Relaxed structures from a DFT study of Au on Ga's site at the Ga core of the Lomer edge dislocation in GaAs (F-43m)

They can include metastable forms and reference structures, such as a clean host or a free molecule. Learned potentials proposed many of the starting structures, and made any amorphous part.

The defect in the dipole's cell (As280AuGa279, charge +2), relaxed in r2SCAN:
560
Lattice="19.9079 -20.1493 -2.0116 19.9108 20.1493 1.9971 0 0 16.0337" pbc="T T T"
Ga 19.95 -18.002 -0.009
As 22.042 -16.564 -0.012
As 18.071 -16.511 -0.012
Ga 20.446 -12.251 -0.012
Ga 24.436 -12.282 -0.01
Ga 16.552 -12.143 -0.012
Ga 12.634 -11.979 -0.009
As 26.509 -10.875 -0.008
As 18.536 -10.754 -0.012
As 22.458 -10.814 -0.01
As 10.617 -10.671 -0.007
As 14.641 -10.679 -0.012
Ga 8.633 -6.677 -0.002
Ga 12.612 -6.67 -0.014
Ga 16.522 -6.562 -0.016
Ga 20.381 -6.481 -0.008
Ga 24.388 -6.47 -0.009
Ga 28.475 -6.375 -0.009
Ga 32.586 -6.376 -0.009
As 10.623 -5.364 -0.005
As 6.728 -5.224 0.002
As 14.524 -5.219 -0.015
As 18.375 -5.037 -0.002
As 22.329 -5.032 -0.007
As 26.363 -4.974 -0.009
As 34.697 -4.973 -0.011
As 30.53 -4.852 -0.01
Ga 9.368 -1.279 -0.002
Ga 11.905 -1.279 -0.001
Ga 5.572 -0.813 -0.001
Ga 19.663 -0.787 -0.008
Ga 1.549 -0.739 -0.001
Ga 23.719 -0.708 -0.007
Ga 37.326 -0.697 -0.014
Ga 27.819 -0.622 -0.009
Ga 33.233 -0.619 -0.013
As 19.553 -19.402 1.995
Ga 18.293 -15.097 1.993
Ga 22.26 -15.141 1.994
As 20.328 -13.673 1.992
As 24.345 -13.735 1.994
As 16.476 -13.519 1.993
Ga 18.542 -9.361 1.992
Ga 22.465 -9.369 1.994
Ga 26.504 -9.387 1.997
Ga 30.526 -9.394 1.997
Ga 10.618 -9.329 1.995
Ga 14.637 -9.334 1.991
As 8.606 -8.016 2.002
As 12.633 -8.014 1.99
As 16.586 -7.932 1.99
As 20.481 -7.903 1.996
As 24.469 -7.927 1.996
As 28.514 -7.87 1.996
Ga 10.627 -4.047 2.006
Ga 6.836 -3.862 2.003
Ga 14.43 -3.833 1.966
Ga 18.15 -3.636 2.018
Ga 22.141 -3.603 1.997
Ga 26.228 -3.52 1.995
Ga 34.833 -3.519 1.993
Ga 30.531 -3.36 1.994
As 8.809 -2.521 2.018
As 12.447 -2.522 2.028
As 5.126 -2.201 2.003
As 16.155 -2.18 1.963
As 20.051 -2.167 2.004
As 24.062 -2.12 1.998
As 36.996 -2.115 1.99
As 28.227 -2.022 1.995
As 32.831 -2.021 1.992
Ga 8.182 1.929 2.017
Ga 4.056 2.104 2.005
Ga 17.099 2.064 2.014
Ga 21.177 2.13 2
Ga 25.124 2.202 1.998
Ga 35.922 2.206 1.988
Ga 28.789 2.682 1.994
Ga 32.256 2.682 1.991
As 10.559 3.172 2.031
As 6.236 3.474 2.001
As 14.941 3.457 2.013
As 19.061 3.536 1.986
As 23.056 3.626 1.998
As 26.765 3.932 1.995
As 34.28 3.933 1.988
As 30.523 4.28 1.992
Ga 8.596 7.736 2.006
Ga 12.627 7.728 2.007
Ga 16.701 7.862 2.005
Ga 20.691 7.889 2.003
Ga 24.59 8.003 1.999
Ga 28.51 8.171 1.993
As 10.615 9.252 2.004
As 14.628 9.266 2.004
As 18.683 9.331 2.004
As 22.603 9.388 2.001
As 26.501 9.469 1.997
Ga 24.637 13.582 2.001
Ga 16.766 13.681 2.002
Ga 20.771 13.672 2
As 18.826 15.124 1.999
As 22.787 15.115 1.998
Ga 12.912 1.983 2.06
Ga 19.95 -18.003 3.999
As 22.043 -16.564 3.997
As 18.072 -16.511 3.997
Ga 20.446 -12.251 3.996
Ga 24.436 -12.282 3.999
Ga 16.551 -12.144 3.997
Ga 12.633 -11.979 3.999
As 26.508 -10.873 4.003
As 18.535 -10.755 3.996
As 22.457 -10.813 3.998
As 10.618 -10.67 4
As 14.641 -10.678 3.995
Ga 8.626 -6.679 4.007
Ga 12.609 -6.671 3.988
Ga 16.509 -6.564 3.992
Ga 20.386 -6.486 4.004
Ga 24.386 -6.467 4
Ga 28.473 -6.373 3.999
Ga 32.585 -6.375 3.999
As 10.617 -5.371 4.011
As 6.727 -5.22 4.009
As 14.517 -5.211 3.984
As 18.372 -5.052 4.014
As 22.326 -5.029 4.003
As 26.361 -4.972 4
As 34.697 -4.973 3.998
As 30.529 -4.852 3.998
Ga 9.395 -1.229 4.021
Ga 11.832 -1.226 4.021
Ga 15.678 -0.852 3.982
Ga 5.553 -0.814 4.013
Ga 1.54 -0.739 4.009
Ga 19.691 -0.749 3.998
Ga 23.731 -0.701 4.001
Ga 37.323 -0.697 3.994
Ga 27.822 -0.622 3.999
Ga 33.232 -0.62 3.996
As 7.748 0.535 4.011
As 13.478 0.536 4.005
As 3.675 0.7 4.007
As 17.542 0.683 4.019
As 21.584 0.739 4.005
As 25.623 0.818 4.002
As 35.429 0.82 3.992
As 29.282 1.345 3.997
As 31.769 1.346 3.995
Ga 10.588 4.678 4.034
Ga 6.401 4.917 4.01
Ga 14.814 4.912 4.014
Ga 18.859 4.981 4
Ga 22.842 5.043 4.003
Ga 26.676 5.304 3.999
Ga 34.373 5.305 3.992
Ga 30.525 5.578 3.996
As 8.566 6.24 4.017
As 12.641 6.224 4.013
As 16.785 6.403 4.009
As 20.797 6.452 3.999
As 24.659 6.625 4.001
As 28.515 6.838 3.997
As 32.535 6.838 3.992
Ga 14.641 10.758 4.008
Ga 18.683 10.778 4.007
Ga 22.603 10.783 4.005
Ga 26.51 10.814 4.001
As 16.679 12.22 4.006
As 20.669 12.248 4.004
As 24.56 12.214 4.004
As 12.633 12.277 4.007
Ga 22.985 16.526 4.003
Ga 19.015 16.554 4.003
As 21.099 18.007 4
As 19.553 -19.402 6.004
Ga 18.294 -15.097 6.001
Ga 22.262 -15.141 6.001
As 20.329 -13.674 5.999
As 24.349 -13.737 6.001
As 16.477 -13.519 6.001
Ga 18.541 -9.362 5.998
Ga 22.466 -9.371 6.004
Ga 26.502 -9.384 6.004
Ga 30.527 -9.393 6.004
Ga 10.616 -9.327 6.002
Ga 14.634 -9.336 5.999
As 8.604 -8.016 6.012
As 12.633 -8.012 5.997
As 16.582 -7.934 5.999
As 20.481 -7.906 6.007
As 24.466 -7.924 6.004
As 28.514 -7.869 6.004
Ga 10.611 -4.035 6.011
Ga 6.837 -3.86 6.016
Ga 14.392 -3.863 5.992
Ga 18.168 -3.632 6.009
Ga 22.136 -3.597 6.005
Ga 26.226 -3.519 6.004
Ga 34.831 -3.519 6.001
Ga 30.53 -3.359 6.003
As 8.792 -2.515 6.014
As 12.438 -2.52 6.019
As 5.117 -2.208 6.013
As 16.117 -2.22 6.019
As 20.05 -2.149 6.007
As 24.062 -2.117 6.006
As 36.992 -2.115 5.999
As 28.227 -2.022 6.004
As 32.83 -2.021 6
Ga 8.188 1.921 6.017
Ga 13.036 1.908 6.015
Ga 4.056 2.102 6.013
Ga 17.164 2.096 6.017
Ga 21.189 2.139 6.009
Ga 25.13 2.203 6.007
Ga 35.923 2.206 5.996
Ga 28.793 2.682 6.002
Ga 32.259 2.682 5.999
As 10.609 3.118 6.015
As 6.241 3.47 6.011
As 14.98 3.464 6.019
As 19.091 3.573 6.015
As 23.066 3.632 6.009
As 26.77 3.934 6.004
As 34.281 3.934 5.997
As 30.525 4.28 6
Ga 8.595 7.738 6.019
Ga 12.63 7.729 6.015
Ga 16.703 7.862 6.013
Ga 20.689 7.884 6.006
Ga 24.591 8.002 6.005
Ga 28.509 8.172 6.001
As 10.616 9.252 6.014
As 14.63 9.267 6.012
As 18.685 9.33 6.011
As 22.602 9.385 6.006
As 26.501 9.47 6.005
Ga 24.638 13.584 6.008
Ga 16.765 13.681 6.01
Ga 20.771 13.671 6.009
As 18.825 15.124 6.008
As 22.786 15.115 6.007
Ga 19.951 -18.002 8.007
As 22.044 -16.564 8.005
As 18.073 -16.511 8.006
Ga 20.447 -12.252 8.003
Ga 24.439 -12.284 8.005
Ga 16.551 -12.144 8.005
Ga 12.632 -11.98 8.008
As 26.51 -10.875 8.005
As 18.535 -10.756 8.002
As 22.459 -10.817 8.005
As 10.62 -10.666 8.009
As 14.64 -10.68 8.004
Ga 8.625 -6.675 8.016
Ga 12.6 -6.676 8.002
Ga 16.507 -6.565 8.001
Ga 20.382 -6.482 8.009
Ga 24.384 -6.466 8.008
Ga 28.473 -6.374 8.007
Ga 32.585 -6.375 8.007
As 10.616 -5.364 8.016
As 6.723 -5.221 8.019
As 14.508 -5.225 8.003
As 18.366 -5.043 8.013
As 22.323 -5.026 8.01
As 26.361 -4.972 8.008
As 34.696 -4.973 8.006
As 30.529 -4.852 8.007
Ga 9.399 -1.235 8.019
Ga 11.834 -1.24 8.021
Ga 5.552 -0.816 8.018
Ga 15.673 -0.819 8.013
Ga 1.539 -0.74 8.016
Ga 19.694 -0.746 8.013
Ga 23.733 -0.7 8.01
Ga 37.322 -0.697 8.003
Ga 27.824 -0.621 8.008
Ga 33.232 -0.62 8.004
As 7.75 0.531 8.015
As 13.481 0.529 8.027
As 3.675 0.698 8.015
As 17.553 0.691 8.021
As 21.587 0.742 8.013
As 25.626 0.818 8.011
As 35.429 0.82 8.001
As 29.283 1.346 8.006
As 31.77 1.346 8.004
Ga 10.612 4.646 8.018
Ga 6.407 4.916 8.014
Ga 14.819 4.913 8.018
Ga 18.876 5.004 8.017
Ga 22.849 5.047 8.013
Ga 26.68 5.306 8.008
Ga 34.373 5.305 8.001
Ga 30.526 5.578 8.004
As 8.58 6.223 8.016
As 12.647 6.22 8.018
As 16.79 6.407 8.019
As 20.811 6.468 8.017
As 24.664 6.629 8.011
As 28.518 6.841 8.007
As 32.536 6.839 8
Ga 14.643 10.759 8.016
Ga 18.684 10.777 8.016
Ga 22.602 10.779 8.013
Ga 26.507 10.813 8.011
As 16.68 12.22 8.015
As 20.669 12.247 8.013
As 24.558 12.214 8.012
As 12.633 12.278 8.015
Ga 22.978 16.526 8.012
Ga 19.011 16.554 8.012
As 21.092 18.005 8.009
As 19.554 -19.402 10.012
Ga 18.293 -15.096 10.01
Ga 22.261 -15.141 10.009
As 20.329 -13.673 10.008
As 24.347 -13.736 10.01
As 16.476 -13.518 10.01
Ga 18.543 -9.365 10.006
Ga 22.468 -9.374 10.008
Ga 26.505 -9.388 10.01
Ga 30.527 -9.394 10.011
Ga 10.618 -9.327 10.016
Ga 14.635 -9.337 10.007
As 8.606 -8.015 10.02
As 12.634 -8.013 10.012
As 16.586 -7.939 10.003
As 20.484 -7.91 10.007
As 24.469 -7.928 10.01
As 28.515 -7.871 10.011
Ga 10.616 -4.032 10.018
Ga 6.842 -3.858 10.025
Ga 14.396 -3.865 10.008
Ga 18.171 -3.632 10.017
Ga 22.139 -3.598 10.015
Ga 26.228 -3.52 10.012
Ga 34.832 -3.519 10.01
Ga 30.531 -3.36 10.011
As 8.794 -2.514 10.022
As 12.445 -2.518 10.028
As 5.119 -2.209 10.021
As 16.12 -2.216 10.02
As 20.053 -2.149 10.018
As 24.063 -2.117 10.014
As 36.993 -2.115 10.007
As 28.228 -2.022 10.012
As 32.83 -2.021 10.009
Ga 8.188 1.92 10.017
Ga 13.039 1.912 10.032
Ga 4.057 2.102 10.018
Ga 17.166 2.1 10.016
Ga 21.191 2.14 10.018
Ga 25.132 2.203 10.015
Ga 35.923 2.206 10.005
Ga 28.794 2.682 10.01
Ga 32.26 2.683 10.008
As 10.611 3.118 10.022
As 6.242 3.471 10.016
As 14.984 3.466 10.025
As 19.094 3.576 10.023
As 23.068 3.633 10.018
As 26.771 3.934 10.012
As 34.282 3.935 10.006
As 30.526 4.281 10.009
Ga 8.597 7.736 10.014
Ga 12.63 7.729 10.019
Ga 16.704 7.863 10.022
Ga 20.692 7.887 10.025
Ga 24.591 8.003 10.017
Ga 28.511 8.175 10.011
As 10.617 9.252 10.018
As 14.63 9.268 10.021
As 18.686 9.331 10.023
As 22.604 9.388 10.022
As 26.501 9.471 10.016
Ga 24.636 13.584 10.017
Ga 16.765 13.681 10.019
Ga 20.769 13.671 10.018
As 18.824 15.123 10.016
As 22.783 15.113 10.016
Ga 19.95 -18.002 12.015
As 22.043 -16.564 12.014
As 18.072 -16.511 12.014
Ga 20.447 -12.251 12.012
Ga 24.437 -12.283 12.014
Ga 16.551 -12.143 12.014
Ga 12.633 -11.978 12.017
As 26.51 -10.876 12.015
As 18.536 -10.755 12.012
As 22.458 -10.814 12.014
As 10.618 -10.67 12.019
As 14.641 -10.678 12.014
Ga 8.632 -6.675 12.025
Ga 12.617 -6.671 12.017
Ga 16.515 -6.574 12.007
Ga 20.394 -6.494 12.011
Ga 24.39 -6.47 12.015
Ga 28.475 -6.375 12.016
Ga 32.586 -6.375 12.016
As 10.626 -5.368 12.019
As 6.731 -5.22 12.029
As 14.53 -5.219 12.019
As 18.381 -5.062 12.003
As 22.331 -5.032 12.015
As 26.364 -4.974 12.016
As 34.697 -4.973 12.014
As 30.53 -4.852 12.016
Ga 9.407 -1.22 12.013
Ga 11.839 -1.222 12.017
Ga 5.556 -0.813 12.022
Ga 15.683 -0.831 12.037
Ga 1.541 -0.739 12.024
Ga 19.699 -0.749 12.026
Ga 23.735 -0.702 12.019
Ga 37.323 -0.697 12.011
Ga 27.825 -0.622 12.016
Ga 33.233 -0.619 12.013
As 7.75 0.536 12.02
As 3.677 0.699 12.022
As 17.554 0.692 12.02
As 21.589 0.742 12.021
As 25.626 0.818 12.019
As 35.429 0.82 12.009
As 29.283 1.346 12.014
As 31.77 1.346 12.012
Ga 10.595 4.674 12.004
Ga 6.403 4.916 12.019
Ga 14.815 4.915 12.025
Ga 18.864 4.987 12.032
Ga 22.844 5.044 12.024
Ga 26.678 5.305 12.017
Ga 34.373 5.306 12.01
Ga 30.525 5.578 12.013
As 8.569 6.236 12.016
As 12.644 6.225 12.022
As 16.787 6.405 12.03
As 20.802 6.457 12.033
As 24.66 6.627 12.022
As 28.516 6.84 12.014
As 32.535 6.839 12.01
Ga 14.642 10.758 12.025
Ga 18.683 10.779 12.026
Ga 22.605 10.786 12.025
Ga 26.509 10.816 12.02
As 16.679 12.221 12.024
As 20.669 12.248 12.023
As 24.561 12.218 12.023
As 12.633 12.277 12.023
Ga 22.979 16.527 12.02
Ga 19.011 16.555 12.02
As 21.093 18.005 12.018
As 13.486 0.542 12.053
As 19.559 -19.402 14.02
Ga 18.293 -15.096 14.018
Ga 22.26 -15.14 14.018
As 20.329 -13.672 14.017
As 24.345 -13.735 14.018
As 16.476 -13.518 14.018
Ga 18.543 -9.363 14.016
Ga 22.466 -9.37 14.019
Ga 26.505 -9.388 14.02
Ga 30.526 -9.395 14.021
Ga 10.618 -9.329 14.023
Ga 14.638 -9.334 14.018
As 8.607 -8.017 14.028
As 12.633 -8.015 14.019
As 16.588 -7.935 14.017
As 20.483 -7.904 14.022
As 24.47 -7.928 14.02
As 28.515 -7.871 14.02
Ga 10.643 -4.04 14.021
Ga 6.848 -3.863 14.038
Ga 14.447 -3.837 14.024
Ga 18.181 -3.656 14
Ga 22.15 -3.606 14.021
Ga 26.232 -3.521 14.021
Ga 34.834 -3.519 14.018
Ga 30.532 -3.36 14.02
As 8.818 -2.52 14.009
As 12.471 -2.517 14.012
As 5.134 -2.203 14.029
As 16.196 -2.194 14.048
As 20.064 -2.169 14.018
As 24.068 -2.119 14.021
As 36.997 -2.115 14.016
As 28.229 -2.022 14.021
As 32.832 -2.022 14.017
Ga 8.187 1.931 14.016
Ga 12.942 1.977 14.009
Ga 4.057 2.104 14.025
Ga 17.115 2.078 14.018
Ga 21.181 2.133 14.027
Ga 25.126 2.202 14.023
Ga 35.922 2.207 14.013
Ga 28.791 2.682 14.017
Ga 32.257 2.682 14.017
As 10.573 3.165 14.01
As 6.239 3.473 14.025
As 14.953 3.466 14.032
As 19.073 3.549 14.047
As 23.06 3.629 14.029
As 26.767 3.933 14.021
As 34.28 3.934 14.015
As 30.523 4.28 14.017
Ga 8.597 7.735 14.025
Ga 12.627 7.728 14.028
Ga 16.702 7.861 14.033
Ga 20.691 7.889 14.031
Ga 24.59 8.004 14.025
Ga 28.509 8.172 14.019
As 10.615 9.252 14.028
As 14.628 9.267 14.029
As 18.683 9.331 14.031
As 22.603 9.389 14.027
As 26.501 9.47 14.024
Ga 24.642 13.586 14.029
Ga 16.766 13.681 14.027
Ga 20.772 13.673 14.027
As 18.826 15.124 14.025
As 22.788 15.115 14.025
Au 15.368 -0.703 15.955
As 7.785 0.546 16.032
As 17.477 0.638 16.026
As 3.689 0.702 16.031
As 21.552 0.73 16.029
As 25.611 0.815 16.027
As 35.431 0.819 16.018
As 29.279 1.346 16.022
As 31.766 1.345 16.021
Ga 10.594 4.671 16.033
Ga 6.401 4.918 16.031
Ga 14.81 4.909 16.039
Ga 18.865 4.993 16.036
Ga 22.843 5.046 16.031
Ga 26.677 5.304 16.025
Ga 34.373 5.306 16.018
Ga 30.525 5.578 16.021
As 8.568 6.235 16.033
As 12.641 6.223 16.035
As 16.782 6.402 16.038
As 20.801 6.46 16.034
As 24.66 6.626 16.028
As 28.515 6.839 16.023
As 32.535 6.838 16.018
Ga 14.641 10.758 16.033
Ga 18.683 10.779 16.033
Ga 22.603 10.783 16.032
Ga 26.509 10.814 16.028
As 16.678 12.22 16.032
As 20.668 12.248 16.03
As 24.56 12.215 16.03
As 12.633 12.277 16.032
Ga 22.989 16.527 16.028
Ga 19.016 16.555 16.029
As 21.102 18.006 16.026
As 13.306 0.693 16.066
